First-principles data

We ran r2SCAN+rVV10 on Cs2PoBr6 (space group Fm-3m) and found that its density is 4.82 g/cm³, its energy above competing phases is -129 meV/atom and its cohesive energy is 2.76 eV/atom. As measured, it has a density of 4.75 g/cm³ (face-centered cubic).
We ran r2SCAN+U on MgFe2O3 (space group C2) and found that its density is 5.09 g/cm³ and its energy above competing phases is 19 meV/atom.